Calculated properties

With HISS, we obtain for O vacancy with 2 added H atoms near the amorphous HfO$_{2}$/amorphous SiO$_{2}$ interface (at a depth of 2.0 Å in amorphous HfO$_{2}$ from interface 1) (remark: one site in one model; shallow levels aren't counted; the passivant doesn't stay bonded at the defect; the defect moves or rebonds away from this site) a q(E$_{F}$ = E$_{VBM}$), a-HfO$_{2}$ of 4 e and a stable charge state with the Fermi level at the conduction band minimum of a-HfO$_{2}$ of 0.00 e.

With TASK, we obtain for near-interface oxygen vacancy in a-HfO$_{2}$/a-Al$_{2}$O$_{3}$ (at a depth of 1.9 Å in amorphous HfO$_{2}$ from interface 1) (remark: one site in one model; shallow levels aren't counted; the defect moves or rebonds away from this site; a lower structure may be missing) a q(E$_{F}$ = E$_{VBM}$), a-HfO$_{2}$ of 2 e and a stable charge state with the Fermi level at the conduction band minimum of a-HfO$_{2}$ of -2 e.